* ordered In$_{0.75}$Ga$_{0.25}$P in P$\bar{4}$3m, -2% (001) biaxial strain: PBEsol mass density 4.750 g/cm3, average nearest-neighbour interatomic distance 2.427 Å, shortest P–neighbor distance in the first coordination shell 2.371 Å, maximum first-shell bond length around phosphorus 2.522 Å, strain along the (001) plane normal 2.091 %
* MgCd$_{2}$HgTe$_{4}$ in Cm, -1.2% [001] uniaxial strain: PBEsol volume 33.7 Å^3/atom
* AlBNP in P$\bar{6}$m2, -1.5% [11$\bar{2}$0] uniaxial strain: PBE+D3(BJ) cell parameter a 3.158 Å, c 6.499 Å, mass density 2.474 g/cm3, average nearest-neighbour interatomic distance 1.811 Å, shortest P–neighbor distance in the first coordination shell 1.810 Å, maximum first-shell bond length around phosphorus 1.822 Å
* Sr2HfRuO6 in C2/m: vdW-DF2 volume 13.9 Å^3/atom
* SrCu$_{2}$N$_{2}$ in P2/m: PBE density of states N(E) averaged over approximately E$_{F}$ ± 0.2 eV 0.721 states/eV per atom
* Sc$_{2}$GeSiO$_{7}$ in Cm, +1.6% (001) biaxial strain: HSE06 calculated lowest direct bandgap 6.598 eV
* TaNO in C2/m, +1.6% uniaxial strain along [100]: RPBE hole effective mass (harmonic mean over directions) 1.154 m_e
* BaZnF$_{4}$ in Cmc2$_{1}$: PBEsol static ε$_{r}$ 13.5
* Ba$_{2}$Fe$_{3}$As$_{4}$ in Ibam: PBE cell parameter a 11.75 Å, unit cell dimension b 12.43 Å, c 5.701 Å
* Sr$_{2}$AlNbO$_{6}$ in P4/mmm, -3% (100) biaxial strain: rSCAN (remark: doubtful) electron effective mass m* 0.42 m_e
* In$_{2}$GaAlSb$_{4}$ in P1: PET-OMat-S (machine-learned potential) ΔH$_{f}$ -0.12 eV atom⁻¹
* InGa$_{2}$Al$_{2}$P$_{5}$ in Imm2: LDA electron effective mass m* 0.34 m_e